DFT results

Boltzmann equation in PET-MAD, on a structure that the potential relaxed and DFT didn't run on trigonal MgZnAsI [P-3m1], temperature: 300 finished: Λ_50 at 300 K (phonon BTE, MLIP) = 13.8 nm
Boltzmann equation in PET-OMat, on a structure that the potential relaxed and DFT didn't run on orthorhombic Fe₂Al₂As₂O₉ [Pbam], temperature: 300 finished: Λ_50 at 300 K (phonon BTE, MLIP) = 44.6 nm, κ_L along a at 300 K (MLIP, BTE) = 4.99 W m-1 K-1, κ_L along b at 300 K (BTE, MLIP) = 7.36 W m-1 K-1
Boltzmann equation in PET-MAD, on a structure that the potential relaxed and DFT didn't run on CaNb2O4 [Pmm2], temperature: 300 finished: Λ_50 at 300 K (phonon BTE, MLIP) = 60.5 nm, κ_L along a at 300 K (MLIP, BTE) = 25.91 W m-1 K-1, κ_L along b at 300 K (BTE, MLIP) = 10.87 W m-1 K-1, c-axis κ_lat at 300 K from Boltzmann transport with a machine-learned force field = 28.01 W m-1 K-1